DFT results

formula	symmetry	functional	width of the hyperbolic energy window [eV]	chroma	CIELAB lightness	CIELAB red–green component	b* color value (+ yellow, − blue)	minimum plasma energy over polarizations [eV]
HoMn2PN	Cmcm	r²SCAN	0.00	1	71.4	1	1	1.44